CuAgW (I4mm, No. 107) | HSE | calculated bandgap energy 0.00 eV
Sn$_{2}$Pd$_{4}$YMg(11$\bar{2}$0) slab (R$\bar{3}$m, No. 166), t$_{film}$ = 9.2 Å | r²SCAN | calculated bandgap energy 0.00 eV
Rh$_{2}$IrTi$_{3}$(110) slab (P4/mmm, No. 123), t$_{film}$ = 8.2 Å | HISS | calculated bandgap energy 0.00 eV
AlIn$_{5}$AsP$_{3}$Sb$_{2}$ (Pm, No. 6) | MN15 | calculated bandgap energy 1.43 eV
CoMn(10$\bar{1}$0) slab (P$\bar{3}$m1, No. 164), t$_{film}$ = 4.2 Å | r²SCAN | calculated bandgap energy 0.00 eV
Mo$_{2}$W$_{4}$Nb(100) slab (Fmm2, No. 42), t$_{film}$ = 7.9 Å | r²SCAN+SOC | calculated bandgap energy 0.00 eV
PtAu3 (Pmmm) | r²SCAN-L | calculated bandgap energy 0.00 eV
InPdZr$_{6}$(100) slab (I4/mmm, No. 139), t$_{film}$ = 6.6 Å | HSE12s | calculated bandgap energy 0.00 eV